DFT results

crystal	space group	case	functional	remark	result
Co2Ni2GeSi3	Pm	-	LDA	-	N(E) within ~0.4 eV of E_F 0.363 states/eV per atom
tetragonal ordered Ta0.5Nb0.5Ru3	No. 139	neutral tantalum vacancy, 32-site supercell	PBEsol	-	N(E) within ~0.4 eV of E_F 1.160 states/eV per atom
tetragonal Sn4TaTi	No. 140	-	r2SCAN	-	N(E) within ~0.4 eV of E_F 0.572 states/eV per atom
fluorite-type Sn2Pt	No. 225	-	r²SCAN-L	doubtful	N(E) within ~0.4 eV of E_F 0.426 states/eV per atom
cubic CoRhMnGe	No. 216	gallium-on-cobalt substitution, x_Ga = 25%	r2SCAN	-	N(E) within ~0.4 eV of E_F 0.298 states/eV per atom; degree of spin polarisation around E_F 38.89 %; net spin magnetic moment per cell 20.33 μ_B; largest on-site spin moment 3.711 μ_B
La2Rh3AuGa4	P-4m2	neutral O interstitial, 30-atom cell	r2SCAN	-	N(E) within ~0.4 eV of E_F 0.603 states/eV per atom
hexagonal AuTi4SbN2	No. 187	tin-on-antimony substitution, on 1 of 4 sublattice sites	r²SCAN+SOC	-	N(E) within ~0.4 eV of E_F 0.660 states/eV per atom
orthorhombic Sn3In3Ni5Rh	No. 25	-	PBEsol	-	N(E) within ~0.4 eV of E_F 0.499 states/eV per atom
WSi7GeC7	Cm	far pair	r²SCAN+SOC	-	N(E) within ~0.4 eV of E_F 0.185 states/eV per atom
hexagonal Ga2PdPtTi2	No. 187	aluminum-on-gallium substitution (next to 3 Pd, 2 Pt and 6 Ti), on 1 of 12 sublattice sites	PBEsol	-	N(E) within ~0.4 eV of E_F 0.670 states/eV per atom
rhombohedral AlGa2Pt4Y	No. 166	indium-on-aluminum substitution, on 1 of 4 sublattice sites	LAK	-	N(E) within ~0.4 eV of E_F 0.258 states/eV per atom
hexagonal CaSr3Ba3	No. 176	-	r2SCAN	-	N(E) within ~0.4 eV of E_F 1.480 states/eV per atom
orthorhombic Pd2CaSb	No. 62	strontium-on-calcium substitution, on 1 of 8 sublattice sites	PBEsol	-	N(E) within ~0.4 eV of E_F 0.325 states/eV per atom
tetragonal PtCo2Fe	No. 123	neutral antisite cobalt on the iron sublattice, 32-site supercell	PBEsol	-	N(E) within ~0.4 eV of E_F 1.067 states/eV per atom; degree of spin polarisation around E_F -41.84 %; net spin magnetic moment per cell 50.15 μ_B; largest on-site spin moment 2.780 μ_B
BaFe2Al9	P6/mmm	Pt substituting for Fe, 1 in 4	LAK	-	N(E) within ~0.4 eV of E_F 0.410 states/eV per atom
hexagonal Nb3CoS6	No. 182	copper-on-cobalt substitution, on 1 of 4 sublattice sites	PBEsol	-	N(E) within ~0.4 eV of E_F 0.487 states/eV per atom
rhombohedral Ti3WHfC5	No. 160	neutral titanium vacancy (site 3 of 3), 40-site supercell	HSE06	-	N(E) within ~0.4 eV of E_F 0.242 states/eV per atom
monoclinic In3Au8La3	No. 12	neutral antisite indium on the lanthanum sublattice (18-fold site), 28-site supercell	r2SCAN	-	N(E) within ~0.4 eV of E_F 0.457 states/eV per atom
trigonal Al3Ir2	No. 164	neutral iridium self-interstitial, 45-site supercell	OFR2	-	N(E) within ~0.4 eV of E_F 0.439 states/eV per atom
hexagonal MnCoGe	P63/mmc	Bi substituting for Mn, 1 in 12	r2SCAN	-	N(E) within ~0.4 eV of E_F 0.536 states/eV per atom; degree of spin polarisation around E_F -15.70 %; net spin magnetic moment per cell 43.89 μ_B; largest on-site spin moment 4.210 μ_B
orthorhombic NbZrHf2N4	No. 25	ruthenium-on-niobium substitution, on 1 of 4 sublattice sites	r2SCAN	-	N(E) within ~0.4 eV of E_F 0.301 states/eV per atom
monoclinic Ti3Nb2HfC6	No. 12	-	r²SCAN+SOC	-	N(E) within ~0.4 eV of E_F 0.259 states/eV per atom
tetragonal Zn5CuIr2	No. 139	-	vdW-DF-C09	doubtful	N(E) within ~0.4 eV of E_F 0.341 states/eV per atom
tetragonal CuAg2BaF8	No. 82	neutral silver vacancy (4-fold site), 24-site supercell	r2SCAN	doubtful	N(E) within ~0.4 eV of E_F 0.144 states/eV per atom; degree of spin polarisation around E_F -86.85 %
tetragonal ZnPt2MgSr	No. 119	calcium-on-strontium substitution, on 1 of 5 sublattice sites	WC	-	N(E) within ~0.4 eV of E_F 0.342 states/eV per atom
tetragonal Al3Pt12Nb	No. 123	neutral antisite platinum on the aluminum sublattice (site 2 of 2), 32-site supercell	HSE06	-	N(E) within ~0.4 eV of E_F 0.455 states/eV per atom
ZrCu2Zn	Fm-3m	-	HSE06	-	N(E) within ~0.4 eV of E_F 0.283 states/eV per atom
CuAl2-type NiTa2	No. 140	-	BLYP	-	N(E) within ~0.4 eV of E_F 0.973 states/eV per atom
Ti2S3	R-3	Sb substituting for S, 1 in 18	LDA	-	N(E) within ~0.4 eV of E_F 0.664 states/eV per atom
tetragonal yttrium dicarbide	No. 139	germanium-on-carbon substitution, on 1 of 16 sublattice sites	LDA	-	N(E) within ~0.4 eV of E_F 0.270 states/eV per atom
monoclinic Mo4VGeSi2	No. 15	-	PBEsol	-	N(E) within ~0.4 eV of E_F 0.593 states/eV per atom
trigonal niobium subcarbide	No. 164	bismuth-on-niobium substitution, on 1 of 18 sublattice sites	HSE06	-	N(E) within ~0.4 eV of E_F 0.277 states/eV per atom